{"formula": "Y on Hf's site in a stack of monoclinic HfO2(010) between TiN(001) electrodes with 7.5 more O per nm²", "case": "3.1 Å from the electrode's outer plane at interface 1, in the monoclinic HfO2, at a site bonded to 7 O, 9.4×10¹³ per cm²", "xc": "r²SCAN", "remark": "one site in one model; includes a wider rearrangement of the stack; only its sign was checked against measurements", "shift of the electron barrier (positive if the effective work function rises) [eV]": 0.14}